Cs2AgBiBr6 (space group Fm-3m) | DFT-PBEsol | V/N: 35.0 Å3/atom
GeSiO4 (space group C2), -1.2% uniaxial strain along [100] | SevenNet-l3i5 (machine-learned potential) | E$_{strained}$ − E$_{unstrained}$: 0.469 meV atom⁻¹ | σ$_{uniaxial}$ (tensile > 0): -0.736 GPa
As4 S3 Se3, two-dimensional (2D) nanosheet, +2% uniaxial strain along a shortest lattice vector | PBE0@PBE (remark: doubtful) | EA: 3.01 eV
LiMg6GaO8 (space group P4/mmm) | DFT-PBE | min. optical phonon freq. at Γ (imag. as negative): 136.7 1/cm | mean electronic dielectric constant ε$_∞$: 3.434 | directionally averaged long-wavelength refractive index: 1.853 | optical anisotropy Δn (n$_e$ − n$_o$): -0.004